Computed values

Compound	Space group	System	Method	Remark	Result
monoclinic HfO₂	P2₁/c	complex of a La-on-Hf substitution and a missing O atom, on O bonded to 3 Hf at 2.08 Å on average, magnetization 1 μB per cell at charge +2 and 0 μB per cell at charge +1	HISS	-	generalized coordinate change ΔQ, charge states +2/+1 3.71 amu^½ Å; maximum atomic displacement between charge states +2 and +1 0.26 Å
Si2Cl6 adsorbed on bare Ru(0001)	-	coverage 0.99 per nm², intact	rev-vdW-DF2	the same calculation in r2SCAN+rVV10 missed its lab check; at best metastable, as a reacted form is lower in r2SCAN+rVV10	binding energy to the surface (negative if bound) -0.70 eV
amorphous Al₂O₃ with a surface OH density of 7.2 nm⁻²	-	band of the Al-O stretch of OH bonded to Al (the highest in wavenumber of 3 such; one mode per cell), simulation cell of 1.1 nm²	r2SCAN+rVV10	one small patch, and a learned potential made the glass	average length of the bonds undergoing the stretching vibration 1.717 Å; axial component of the bond's Cartesian interatomic force constant 21.4 eV/Å²; band composition (share of the assigned motion) 74 %
Ga vacancy near the interface of Al2O3 on GaN(0001)	-	depth 3.4 Å in GaN, interface 1 = Ga-polar (0001) GaN meeting Al₂O₃, 4 N nearest neighbours	hybrid DFT (HSE06)	one site in one model; this method missed its lab check	one third of the trace of the 14N hyperfine tensor A, atom with the most spin, charge state -1 19.1 MHz